Calculated properties

SOGGA gives BeCd₂ZnS₄ (space group R3m) a hole mass (harmonic mean over directions) of 0.437 m_e.
LDA predicts that BaInSb (space group P3m1) has a hole mass (harmonic mean over directions) of 0.182 m_e.
PBEsol predicts that KAgCu₂Br₄ (space group I222) has a hole mass (harmonic mean over directions) of 1.138 m_e, a shear modulus (Hill average) of 5.16 GPa, a Young's modulus (Hill average) of 13.69 GPa, a Poisson's ratio (Hill average) of 0.326 and a longitudinal speed of sound in a polycrystal of 2.108 km/s.
optB88-vdW predicts that CsKYInCl₆ (space group R3) (remark: doubtful) has a hole mass (harmonic mean over directions) of 1.121 m_e.
PBEsol predicts that Sr2HfZrO6 (space group I4/m) (remark: doubtful: two programs disagree under PBEsol) has a hole mass (harmonic mean over directions) of 0.806 m_e.
PBEsol gives HgPb₂I₂Cl₂ (space group Cm) a hole mass (harmonic mean over directions) of 0.380 m_e, a shear modulus (Hill average) of 5.50 GPa, a Young's modulus (Hill average) of 14.24 GPa, a highest zone-centre vibration of the computed cell of 178.4 cm⁻¹, a Poisson's ratio (Hill average) of 0.294 and a longitudinal speed of sound in a polycrystal of 1.768 km/s.
PBEsol predicts that KCd₂InTe₄ (space group I4̄2m) has a hole mass (harmonic mean over directions) of 0.315 m_e, an elastic constant C11 of 41.99 GPa, an elastic constant C12 of 29.20 GPa, an elastic constant C13 of 27.08 GPa, an elastic constant C33 of 26.43 GPa and an elastic constant C44 of -0.61 GPa.
WC predicts that SrBiS2Cl (space group C2/m) has a hole mass (harmonic mean over directions) of 2.552 m_e.
LDA gives Y3Se2SF3 (space group R32) a hole mass (harmonic mean over directions) of 0.464 m_e and an energy of mixing from YSeF and YSF in the P-6m2 structure of 6.407 meV/atom.
rVV10 gives LuHBr₂ (space group P6₃/mmc) a hole mass (harmonic mean over directions) of 1.048 m_e, a shear modulus (Hill average) of 18.42 GPa, a Young's modulus (Hill average) of 46.55 GPa, an elastic constant C11 of 101.2 GPa and an elastic constant C12 of 27.98 GPa.
EV93 predicts that ordered Ga₀.₆₂₅Al₀.₃₇₅P (space group P3m1) has a hole mass (harmonic mean over directions) of 0.367 m_e.
vdW-DF2 predicts that AlInGa2S4Se2 (space group P1) (remark: doubtful: the gap is so narrow that the bands may be inverted) has a hole mass (harmonic mean over directions) of 1.107 m_e.